DFT results

rev-vdW-DF2 gives BuOH adsorbed on TiN(111), with a full layer of O in the places of the next N (coverage 1.08 × 10¹⁴ cm⁻², molecular state) (remark: not checked against measurements; an idealized termination; a bond of the surface opens) an adsorption energy (negative if bound) of -0.62 eV. PBEsol + Landauer transport gives the a fault with a vector of about [0.6 -0.7 0.5], which began as the Ir-rich antiphase boundary on (2 1 0) with displacement vector 1/2[1 -1 1] in CsCl-type IrAl (remark: the same calculation in r2SCAN missed its lab check on pure metals' clean boundaries; it slid to another displacement vector as it relaxed) a specific resistance of 4.31 fΩ m², a mean electron reflection probability of 58.7 % and a Landauer conductance per area of 0.1361 ×10¹⁵ S/m². RPBE//rev-vdW-DF2 predicts that N(CH$_{3}$)$_{2}$ adlayer on the Co/Si-terminated CoSi(100) surface (A = 1.17 nm²) (remark: not checked against measurements) has a mean formation energy per adsorbate (0.9 per nm², against CH4(g), NH3(g) and H2(g)) of 1.93 eV, a mean formation energy per adsorbate (1.7 per nm², against CH4(g), NH3(g) and H2(g)) of 1.96 eV, a mean formation energy per adsorbate (2.6 per nm², against CH4(g), NH3(g) and H2(g)) of 2.07 eV, a mean formation energy per adsorbate (3.4 per nm², against CH4(g), NH3(g) and H2(g)) of 2.18 eV, a mean formation energy per adsorbate (4.3 per nm², against CH4(g), NH3(g) and H2(g)) of 2.33 eV and a mean formation energy per adsorbate (5.1 per nm², against CH4(g), NH3(g) and H2(g)) of 2.71 eV. PBEsol ΔSCF on r2SCAN+rVV10 geometries gives an N atom (in C2H6N; bonded to 2 C, and to Ge of the surface) of the adsorbed product of the step SiMe3(NMe2) → SiMe3* + NMe2* on bare Ge(100), with buckled dimers (p(2×2)) (coverage 0.78 per nm²) (remark: not checked against measurements; the product may have lower forms) a core-level N 1s binding-energy shift (relative to N bonded to 2 C and Si in gaseous SiMe3(NMe2)) of -1.26 eV. PBEsol ΔSCF on r2SCAN+rVV10 geometries gives a surface Cu atom (bonded to 9 Cu, and to S of the adsorbate; 0.1 Å above the adsorbate-free surface's top heavy atom; one of 4 alike) beside reacted Me2S2 (split into 2 × CH3S (on Cu)) on pristine Cu(111) (adsorbate coverage of 1.14 per nm²) (remark: its lab check passed, but had no case like this; other products may be lower) a core-level Cu 2p3/2 binding energy (from the Fermi level, calibrated to one measured line) of 932.78 eV and a core-level Cu 2p3/2 binding-energy shift (relative to the substrate's own line) of -0.03 eV. r²SCAN gives the symmetric (221)[1$\bar{1}$0] tilt boundary of a rutile SnO$_{2}$ bicrystal (remark: from thin grains and few k-points, so it can be tenths of an eV off; the two grains' band edges are offset, which narrows the gap) a highest occupied level relative to the bulk valence band maximum of 0.23 eV and a lowest empty level relative to the bulk conduction band minimum of -0.11 eV. a collision-limit estimate on PBE0-D3(BJ) predicts that the gas-phase reaction [AlH2(OH)]2 → 2 AlH2(OH) (remark: not checked against measurements) has a log10 of an upper bound on the high-pressure rate constant in s⁻¹ (200 °C) of -6.4, a log10 of an upper bound on the high-pressure rate constant in s⁻¹ (300 °C) of -2.0 and a log10 of an upper bound on the high-pressure rate constant in s⁻¹ (400 °C) of 1.0. HSE06 predicts that Ru (r2SCAN-relaxed structure) has a mean Fermi velocity of 8.84 ×10⁵ m/s.